Simulation summary

With r2SCAN, we obtain for Sc₆RhIr₅ (Cmmm) a permittivity at 633 nm (ε1) of -9.1 and a permittivity at 633 nm (ε2) of 12.

With r2SCAN, we obtain for Mg₉ZnGa₂ (P4/mmm) a permittivity at 633 nm (ε1) of -29 and a permittivity at 633 nm (ε2) of 16.

With r2SCAN, we obtain for ScMg₂Au₄Zn (R3̄m) a permittivity at 633 nm (ε1) of -13 and a permittivity at 633 nm (ε2) of 15.

With r2SCAN, we obtain for IrZnIn4 (I4/mcm) a permittivity at 633 nm (ε1) of 3.1 and a permittivity at 633 nm (ε2) of 18.

Calculations on Th6Mn23-type Yb₆Fe₂₃ (Fm3̄m) with r2SCAN yield a permittivity at 633 nm (ε1) of -1.0 and a permittivity at 633 nm (ε2) of 19.

Calculations on NbIr₆Zn₅ (Cmmm) with r2SCAN yield a permittivity at 633 nm (ε1) of 7.5 and a permittivity at 633 nm (ε2) of 19.

With r2SCAN, we obtain for NiIr3 (R-3m) a permittivity at 633 nm (ε1) of -24 and a permittivity at 633 nm (ε2) of 31.

Calculations on CaPt₅P (P4/mmm) with r2SCAN yield a permittivity at 633 nm (ε1) of 3.3 and a permittivity at 633 nm (ε2) of 26.

Calculations on RhCuZn₂ (I4/mmm) with r2SCAN yield a permittivity at 633 nm (ε1) of -7.8 and a permittivity at 633 nm (ε2) of 14.

With r2SCAN, we obtain for BaNi₂Ir (R3̄m) a permittivity at 633 nm (ε1) of -4.7 and a permittivity at 633 nm (ε2) of 19.

With r2SCAN, we obtain for RhPt₃Si₄ (Pm) a permittivity at 633 nm (ε1) of 12 and a permittivity at 633 nm (ε2) of 13.

Calculations on Ti₂V₃Cr (R3̄m) with r2SCAN yield a permittivity at 633 nm (ε1) of -1.5 and a permittivity at 633 nm (ε2) of 35.

With r2SCAN, we obtain for Sc₅Pt₄Si₆ (Immm) a permittivity at 633 nm (ε1) of 11 and a permittivity at 633 nm (ε2) of 18.

Calculations on InMo₆S₈ (R3̄) with r2SCAN yield a permittivity at 633 nm (ε1) of 7.2 and a permittivity at 633 nm (ε2) of 14.

With r2SCAN, we obtain for PtAu₂Sn₆ (P3̄1m) a permittivity at 633 nm (ε1) of -12 and a permittivity at 633 nm (ε2) of 28.

With r²SCAN+rVV10, we obtain for InIr₄Te₈ (F4̄3m) a permittivity at 633 nm (ε1) of 10 and a permittivity at 633 nm (ε2) of 12.

With r2SCAN, we obtain for Sc2CH2 (P-3m1) a permittivity at 633 nm (ε1) of 11 and a permittivity at 633 nm (ε2) of 8.4.

Calculations on CaYAu₃ (Cmcm) with r2SCAN yield a permittivity at 633 nm (ε1) of -6.2 and a permittivity at 633 nm (ε2) of 9.8.

With r2SCAN, we obtain for Zr₂ZnN (P6₃/mmc) a permittivity at 633 nm (ε1) of -0.99 and a permittivity at 633 nm (ε2) of 18.

Calculations on CuAg₈ (I4/mmm) with r2SCAN yield a permittivity at 633 nm (ε1) of -16 and a permittivity at 633 nm (ε2) of 1.4.

With r2SCAN, we obtain for Ca₃Pd₄Bi₂ (C2/m) a permittivity at 633 nm (ε1) of -1.8 and a permittivity at 633 nm (ε2) of 17.

With r2SCAN, we obtain for RuIn₄ (Im3̄m) a permittivity at 633 nm (ε1) of 24 and a permittivity at 633 nm (ε2) of 18.

With r2SCAN, we obtain for Mn3Fe2 (R-3m) a permittivity at 633 nm (ε1) of -6.6 and a permittivity at 633 nm (ε2) of 16.

Calculations on VRh₄Zn₃ (R3̄m) with r2SCAN yield a permittivity at 633 nm (ε1) of 5.8 and a permittivity at 633 nm (ε2) of 46.